First-principles data

compound, system, method, net spin on all the Ga atoms [electrons], net spin on all the Li atoms [electrons], net spin on all the N atoms [electrons], net spin on all the O atoms [electrons]
monoclinic gallium oxide, "N_O-Li_Ga, q = +2, S = 1/2, Ga site (4 O neighbors, d_avg = 1.84 Å) and O site (3 Ga neighbors, d_avg = 1.87 Å), point group ~C1", DD-PBE0 on HSE06 geometries, 0.02, 0.02, 0.57, 0.39